With r2SCAN, we obtain for CsPd5BiS2 (P4/mmm) a ρ of 8.28 g/cc, an energy above the convex hull of competing phases of 43 meV atom⁻¹, a cohesive energy of the solid of 3.78 eV/atom and a density of states at the Fermi level of 0.34 per eV per atom.
As measured, LiInS2 (Pna21) has a density of 3.52 g/cm³ (single crystal, as-grown, yellowish). Calculations on LiInS2 (Cmmm) with r2SCAN yield a ρ of 3.22 g/cc, an energy above the convex hull of competing phases of 35 meV atom⁻¹ and a cohesive energy of the solid of 3.57 eV/atom.
Calculations on Li2OsGa2 (R-3m) with r2SCAN yield a ρ of 8.06 g/cc, a cohesive energy of the solid of 3.61 eV/atom and a density of states at the Fermi level of 0.321 per eV per atom.
In experiments on PbBi2Te4 (R-3m), the density is 7.93 g/cm³ (trigonal, X-ray density). Calculations on rucklidgeite (PbBi2Te4) with optB86b-vdW yield a ρ of 7.85 g/cc and an energy above the convex hull of competing phases of -9 meV atom⁻¹.
With r2SCAN, we obtain for ZrGeH (Cmcm) a ρ of 6.76 g/cc, an energy above the convex hull of competing phases of 157 meV atom⁻¹, a cohesive energy of the solid of 4.44 eV/atom and a density of states at the Fermi level of 0.39 per eV per atom.
With rev-vdW-DF2, we obtain for IBr2Cl (Pmma) a ρ of 4.11 g/cc.
Calculations on RbNaMg2F6 (R3) with PBEsol yield a ρ of 3.54 g/cc.
Calculations on K2GeSi3O9 (P63/m) with r2SCAN yield a ρ of 3.33 g/cc, an energy above the convex hull of competing phases of -22 meV atom⁻¹ and a cohesive energy of the solid of 5.67 eV/atom.